{"compound": "aqueous Si–N hydrolysis of the Si(NH2)2(OH)-NHSiH3 cluster model of SiN_x with water as the attacking species", "system": "6 further explicit waters, in pure water, associative path", "method": "PBE0-D3(BJ)/SMD//B3LYP-D4", "remark": "this method missed its lab check", "Gibbs energy of the fifth intermediate relative to the separated reactants (adduct, 25 °C) [kJ/mol]": 6.5, "Gibbs energy of the product complex relative to the separated reactants (25 °C) [kJ/mol]": -46.4}